## CH3C adsorbed on Mo(321)
rev-vdW-DF2 results
nearest surface Mo distance from adsorbate C: 2.17 Å
nearest surface Mo distance from adsorbate H: 2.09 Å
d_C–C of the adsorbed species: 1.51 Å
maximum C-H bond length within the adsorbate: 1.17 Å